## amorphous In-Ga-Zn oxide (In:Ga:Zn = 2:1:2), 91 O atoms, defect-free, quenched sample 5
HSE06 on r2SCAN geometries results
remark: such values missed their lab check; a learned potential made the glass
avg. ¹⁷O QCC magnitude (C_Q, all sites): 3.58 MHz
mean absolute ¹⁷O quadrupolar coupling constant C_Q over the 38 sites coordinated by 3 metal atoms: 4.75 MHz
mean absolute ¹⁷O quadrupolar coupling constant C_Q over the 53 sites coordinated by 4 metal atoms: 2.75 MHz

## amorphous ternary oxide containing indium and gallium in a mole ratio of 1 to 2, 108 O atoms, defect-free, melt-quenched sample 8
DFT-r2SCAN results
remark: such values missed their lab check; a learned potential made the glass
avg. ¹⁷O QCC magnitude (C_Q, all sites): 4.81 MHz
mean absolute ¹⁷O quadrupolar coupling constant C_Q over the 3 sites coordinated by 2 metal atoms: 4.70 MHz
mean absolute ¹⁷O quadrupolar coupling constant C_Q over the 87 sites coordinated by 3 metal atoms: 5.20 MHz
mean absolute ¹⁷O quadrupolar coupling constant C_Q over the 18 sites coordinated by 4 metal atoms: 2.94 MHz